Simulation summary

| formula | space group | case | functional | result |
|---|---|---|---|---|
| CuNb<sub>2</sub> | Fmmm, No. 69 | - | r2SCAN | r2SCAN square-wire resistivity ρ (w = 8 nm, T = 300 K, any SOC correction included) 21.4 μΩ cm; Drude relaxation time at 300 K (r2SCAN, with any spin-orbit correction) 7.2 fs; r2SCAN Ziman electron-phonon resistivity at 77 K, SOC-corrected where applicable 2.80 μΩ cm; r2SCAN plasma energy including any spin-orbit correction 5.99 eV; (1/ρ)(dρ/dT) of the phonon-limited resistivity at 300 K in r2SCAN with any SOC correction 0.365 % per K; resistivity anisotropy ρ<sub>max</sub>/ρ<sub>min</sub> 2.13 |
| TmNiGe | Pnma | - | r2SCAN | r2SCAN square-wire resistivity ρ (w = 8 nm, T = 300 K, any SOC correction included) 35.8 μΩ cm; Drude relaxation time at 300 K (r2SCAN, with any spin-orbit correction) 10.1 fs; r2SCAN Ziman electron-phonon resistivity at 77 K, SOC-corrected where applicable 6.05 μΩ cm; r2SCAN plasma energy including any spin-orbit correction 3.75 eV; (1/ρ)(dρ/dT) of the phonon-limited resistivity at 300 K in r2SCAN with any SOC correction 0.354 % per K; ρ<sub>max</sub>/ρ<sub>min</sub> over directions (r2SCAN, SOC-corrected where applicable) 1.87 |
| InNi<sub>2</sub>Y<sub>2</sub> | Cmmm, No. 65 | - | r2SCAN | r2SCAN square-wire resistivity ρ (w = 8 nm, T = 300 K, any SOC correction included) 17.4 μΩ cm; Drude relaxation time at 300 K (r2SCAN, with any spin-orbit correction) 14.7 fs; r2SCAN Ziman electron-phonon resistivity at 77 K, SOC-corrected where applicable 3.16 μΩ cm; r2SCAN plasma energy including any spin-orbit correction 4.36 eV; (1/ρ)(dρ/dT) of the phonon-limited resistivity at 300 K in r2SCAN with any SOC correction 0.353 % per K; ρ<sub>max</sub>/ρ<sub>min</sub> over directions (r2SCAN, SOC-corrected where applicable) 3.53 |
| V3GaC2 | P63/mmc | - | r2SCAN | r2SCAN square-wire resistivity ρ (w = 8 nm, T = 300 K, any SOC correction included) 30.5 μΩ cm; Drude relaxation time at 300 K (r2SCAN, with any spin-orbit correction) 13.9 fs; phonon contribution to the electrical resistivity at 77 K (Ziman formula) 1.58 μΩ cm; r2SCAN plasma energy including any spin-orbit correction 3.54 eV; (1/ρ)(dρ/dT) of the phonon-limited resistivity at 300 K in r2SCAN with any SOC correction 0.501 % per K; ρ<sub>max</sub>/ρ<sub>min</sub> over directions (r2SCAN, SOC-corrected where applicable) 3.93 |
| Al<sub>2</sub>NiSc | Cmcm, No. 63 | - | r2SCAN | r2SCAN square-wire resistivity ρ (w = 8 nm, T = 300 K, any SOC correction included) 21.3 μΩ cm; Drude relaxation time at 300 K (r2SCAN, with any spin-orbit correction) 17.3 fs; phonon contribution to the electrical resistivity at 77 K (Ziman formula) 1.83 μΩ cm; r2SCAN plasma energy including any spin-orbit correction 4.07 eV; (1/ρ)(dρ/dT) of the phonon-limited resistivity at 300 K in r2SCAN with any SOC correction 0.389 % per K; ρ<sub>max</sub>/ρ<sub>min</sub> over directions (r2SCAN, SOC-corrected where applicable) 2.12 |
| Ba<sub>4</sub>O<sub>3</sub> | R-3m, No. 166 | - | r2SCAN | r2SCAN square-wire resistivity ρ (w = 8 nm, T = 300 K, any SOC correction included) 87.7 μΩ cm; Drude relaxation time at 300 K (r2SCAN, with any spin-orbit correction) 10.4 fs; r2SCAN Ziman electron-phonon resistivity at 77 K, SOC-corrected where applicable 14.65 μΩ cm; r2SCAN plasma energy including any spin-orbit correction 2.38 eV; (1/ρ)(dρ/dT) of the phonon-limited resistivity at 300 K in r2SCAN with any SOC correction 0.359 % per K; resistivity anisotropy ρ<sub>max</sub>/ρ<sub>min</sub> 3.23 |
| Ga<sub>2</sub>Sc | Imma, No. 74 | - | r2SCAN | r2SCAN square-wire resistivity ρ (w = 8 nm, T = 300 K, any SOC correction included) 29.2 μΩ cm; Drude relaxation time at 300 K (r2SCAN, with any spin-orbit correction) 9.8 fs; phonon contribution to the electrical resistivity at 77 K (Ziman formula) 3.88 μΩ cm; r2SCAN plasma energy including any spin-orbit correction 4.36 eV; (1/ρ)(dρ/dT) of the phonon-limited resistivity at 300 K in r2SCAN with any SOC correction 0.365 % per K; ρ<sub>max</sub>/ρ<sub>min</sub> over directions (r2SCAN, SOC-corrected where applicable) 1.45 |
| AlB2-type VB<sub>2</sub> | - | spin-orbit: if heavy | r2SCAN | r2SCAN square-wire resistivity ρ (w = 8 nm, T = 300 K, any SOC correction included) 13.8 μΩ cm |
| V<sub>8</sub>O | P4<sub>2</sub>/mnm, No. 136 | - | r2SCAN | r2SCAN square-wire resistivity ρ (w = 8 nm, T = 300 K, any SOC correction included) 30.5 μΩ cm; Drude relaxation time at 300 K (r2SCAN, with any spin-orbit correction) 9.4 fs; r2SCAN Ziman electron-phonon resistivity at 77 K, SOC-corrected where applicable 3.73 μΩ cm; r2SCAN plasma energy including any spin-orbit correction 3.59 eV; (1/ρ)(dρ/dT) of the phonon-limited resistivity at 300 K in r2SCAN with any SOC correction 0.397 % per K; ρ<sub>max</sub>/ρ<sub>min</sub> over directions (r2SCAN, SOC-corrected where applicable) 2.44 |
| SrCoGe3 | I4mm | - | r2SCAN | r2SCAN square-wire resistivity ρ (w = 8 nm, T = 300 K, any SOC correction included) 33.7 μΩ cm; Drude relaxation time at 300 K (r2SCAN, with any spin-orbit correction) 13.5 fs; r2SCAN Ziman electron-phonon resistivity at 77 K, SOC-corrected where applicable 4.40 μΩ cm; r2SCAN plasma energy including any spin-orbit correction 3.66 eV; (1/ρ)(dρ/dT) of the phonon-limited resistivity at 300 K in r2SCAN with any SOC correction 0.360 % per K; ρ<sub>max</sub>/ρ<sub>min</sub> over directions (r2SCAN, SOC-corrected where applicable) 1.60 |
| AlScGe | Cmcm, No. 63 | - | r2SCAN | r2SCAN square-wire resistivity ρ (w = 8 nm, T = 300 K, any SOC correction included) 30.9 μΩ cm; Drude relaxation time at 300 K 14.3 fs; r2SCAN Ziman electron-phonon resistivity at 77 K, SOC-corrected where applicable 2.40 μΩ cm; intraband plasma energy at the r2SCAN level 4.07 eV; (1/ρ)(dρ/dT) of the phonon-limited resistivity at 300 K in r2SCAN with any SOC correction 0.381 % per K; ρ<sub>max</sub>/ρ<sub>min</sub> over directions (r2SCAN, SOC-corrected where applicable) 1.88 |
| VNb<sub>2</sub>C<sub>2</sub> | C2/m, No. 12 | - | r2SCAN | r2SCAN square-wire resistivity ρ (w = 8 nm, T = 300 K, any SOC correction included) 37.9 μΩ cm; Drude relaxation time at 300 K 12.6 fs; r2SCAN Ziman electron-phonon resistivity at 77 K, SOC-corrected where applicable 2.40 μΩ cm; intraband plasma energy at the r2SCAN level 3.84 eV; (1/ρ)(dρ/dT) of the phonon-limited resistivity at 300 K in r2SCAN with any SOC correction 0.435 % per K; ρ<sub>max</sub>/ρ<sub>min</sub> over directions (r2SCAN, SOC-corrected where applicable) 1.54 |
| Sc<sub>3</sub>SeS<sub>2</sub> | P6<sub>3</sub>/mmc, No. 194 | spin-orbit: if heavy | r2SCAN | r2SCAN square-wire resistivity ρ (w = 8 nm, T = 300 K, any SOC correction included) 69.4 μΩ cm |
| Cu<sub>8</sub>Mg<sub>3</sub>Li | R3m, No. 160 | - | r2SCAN | r2SCAN square-wire resistivity ρ (w = 8 nm, T = 300 K, any SOC correction included) 22.0 μΩ cm; Drude relaxation time at 300 K 19.1 fs; r2SCAN Ziman electron-phonon resistivity at 77 K, SOC-corrected where applicable 1.21 μΩ cm; intraband plasma energy at the r2SCAN level 5.64 eV; (1/ρ)(dρ/dT) of the phonon-limited resistivity at 300 K in r2SCAN with any SOC correction 0.367 % per K; ρ<sub>max</sub>/ρ<sub>min</sub> over directions (r2SCAN, SOC-corrected where applicable) 1.28 |
| Mg<sub>2</sub>Ca<sub>6</sub>O | Fm-3m, No. 225 | - | r2SCAN | r2SCAN square-wire resistivity ρ (w = 8 nm, T = 300 K, any SOC correction included) 48.0 μΩ cm; Drude relaxation time at 300 K (r2SCAN, with any spin-orbit correction) 15.3 fs; phonon contribution to the electrical resistivity at 77 K (Ziman formula) 5.90 μΩ cm; r2SCAN plasma energy including any spin-orbit correction 3.03 eV; (1/ρ)(dρ/dT) of the phonon-limited resistivity at 300 K in r2SCAN with any SOC correction 0.357 % per K; ρ<sub>max</sub>/ρ<sub>min</sub> over directions (r2SCAN, SOC-corrected where applicable) 1.00 |
| Pd<sub>5</sub>Nb<sub>4</sub> | I4/mmm, No. 139 | - | r2SCAN | r2SCAN square-wire resistivity ρ (w = 8 nm, T = 300 K, any SOC correction included) 82.0 μΩ cm; Drude relaxation time at 300 K (r2SCAN, with any spin-orbit correction) 5.8 fs; r2SCAN Ziman electron-phonon resistivity at 77 K, SOC-corrected where applicable 13.88 μΩ cm; r2SCAN plasma energy including any spin-orbit correction 3.25 eV; (1/ρ)(dρ/dT) of the phonon-limited resistivity at 300 K in r2SCAN with any SOC correction 0.354 % per K; ρ<sub>max</sub>/ρ<sub>min</sub> over directions (r2SCAN, SOC-corrected where applicable) 1.18 |